{"formula": "Ba₂La₂GeSe₃", "sg": "Pmma", "xc": "r2SCAN+rVV10", "ΔE_f [eV/atom]": -2.0}
{"formula": "Ag₂CrS₂F(101̄2) surface", "sg": "P3̄m1", "xc": "r2SCAN", "r2SCAN energy change on adsorption of H₂ without dissociation [eV]": -0.09}
{"formula": "RhIr(CN)₄", "sg": "I4/m", "xc": "r2SCAN+rVV10", "mean atomic volume [Å³/atom]": 14}
{"formula": "ordered Hg₀.₄Cd₀.₅Zn₀.₁Te₀.₂S₀.₈", "sg": "C2", "xc": "HSE06", "calculated bandgap [eV]": 0.9}
{"formula": "Ti₂PtB₃", "sg": "P3̄m1", "xc": "r2SCAN", "net magnetization [μB/atom]": 0.0}
{"formula": "IrPt₃Si₂(2 0 1) surface", "sg": "P4̄m2", "xc": "r2SCAN", "surface energy γ [J/m²]": 2.0}
{"formula": "GaSiS₃", "sg": "P1", "xc": "r2SCANh", "calculated bandgap [eV]": 3.9}
{"formula": "MnO", "sg": "P6₃/mmc", "xc": "r2SCAN+U", "energy relative to the most stable decomposition products [meV atom⁻¹]": 16}
{"formula": "Na₃W₁₀Si₁₆", "sg": "I4/mmm", "xc": "HSE06", "calculated bandgap [eV]": 0.0}
{"formula": "Mn₃AlB₄", "sg": "Pmmm", "xc": "r2SCAN", "maximum local magnetic moment [Bohr magnetons]": 2.58, "spontaneous magnetization [T]": 0.00, "absolute spin polarisation at the Fermi level [%]": 0.00, "magnetic energy difference ΔE = E_other − E_FM (lowest-energy other order) [meV per magnetic atom]": -167}
{"formula": "Cd3SiAs2S2", "sg": "P-4m2", "xc": "r2SCAN", "mean atomic volume [Å³/atom]": 25}
{"formula": "kyanite-type Al₂GeO₅", "xc": "r2SCAN", "K_0 [GPa]": 176}
{"formula": "LiBe₂BO₄", "sg": "I4̄2m", "xc": "HSE06", "calculated bandgap [eV]": 8.6}
{"formula": "YScO₃", "sg": "R3̄", "xc": "r2SCAN", "ΔE_f [eV/atom]": -3.8}
{"formula": "Ca3TeO6", "sg": "P21/c", "xc": "r2SCAN", "mean atomic volume [Å³/atom]": 13}
{"formula": "Hf₈Zr₈C₁₂F₉", "sg": "P3̄m1", "xc": "r2SCAN", "net magnetization [μB/atom]": 0.0}
{"formula": "Be₄PoTe₃(1 1 0) surface", "sg": "Pmn2₁", "xc": "r2SCAN+rVV10", "surface energy γ [J/m²]": 0.5}
{"formula": "CoGeTeO₆", "sg": "P4₂nm", "xc": "r2SCAN+U", "maximum local magnetic moment [Bohr magnetons]": 2.60, "spontaneous magnetization [T]": 0.00, "magnetic energy difference ΔE = E_other − E_FM (lowest-energy other order) [meV per magnetic atom]": -5}
{"formula": "AgSeO₃", "sg": "C2/m", "xc": "vdW-DF-cx", "ΔE_f [eV/atom]": -0.5}
{"formula": "Sr₂La₂NiO₇", "sg": "C2", "xc": "HSEsol", "calculated smallest valence-to-conduction band separation at the same k-point [eV]": 3.43, "calculated band gap with SOC [eV]": 3.36, "density [g/cc]": 6.55, "energy relative to the most stable decomposition products [meV atom⁻¹]": 35}
{"formula": "KCu₁₆Be₇Si₈Te₃₁Br", "sg": "Cm", "xc": "HSEsol", "density [g/cc]": 5.58, "energy relative to the most stable decomposition products [meV atom⁻¹]": 49}
{"formula": "zircon-type TaBO₄", "xc": "r2SCAN", "self-trapping energy for holes [eV]": 0.09, "position of the hole polaron level relative to the valence band edge [eV]": 1.01}
{"formula": "Mg₄Zn₂As₂Te₃", "sg": "I4̄m2", "xc": "G0W0@r2SCAN (with r2SCAN's spin-orbit coupling added)", "calculated G0W0+SOC direct band gap [eV]": 1.26, "calculated G₀W₀+SOC gap difference E_g(direct) − E_g(fundamental) [eV]": 0.00}
{"formula": "Y3BiO6", "sg": "Ia-3", "xc": "HSE06", "mean atomic volume [Å³/atom]": 15}
{"formula": "Cs₃Sc₂Br₉", "sg": "P6₃/mmc", "xc": "HSE06", "calculated bandgap [eV]": 4.3}
{"formula": "Ac₅Ni₂Pd₂In", "sg": "P2/m", "xc": "r2SCAN", "density [g/cc]": 9.35, "energy relative to the most stable decomposition products [meV atom⁻¹]": 59, "cohesive energy [eV/atom]": 4.24, "density of states at the Fermi energy [per eV per atom]": 0.75}
{"formula": "Rb₂Sr₈Te₉", "sg": "R3̄m", "xc": "vdW-DF-cx", "ΔE_f [eV/atom]": -1.6}
{"formula": "Al₂TeSe₂", "sg": "Cc", "xc": "r2SCAN+rVV10", "net magnetization [μB/atom]": 0.0}
{"formula": "TcAl₆", "sg": "Cmcm", "xc": "r2SCAN", "calculated bandgap [eV]": 0.0}
{"formula": "Pd₂Ir₃Te₉", "sg": "Cmcm", "xc": "RPBE", "remark": "on (001)", "E_pzc from RPBE [V]": 0.18, "electrochemical double layer capacitance per unit area at the RPBE level [μF/cm²]": 14.5}
{"formula": "CaVO₃", "sg": "R3̄c", "xc": "PBEsol", "ΔE_f [eV/atom]": -2.8}
{"formula": "Li₂BiSbS₄", "sg": "Pmn2₁", "xc": "r2SCAN+D4", "net magnetization [μB/atom]": 0.0}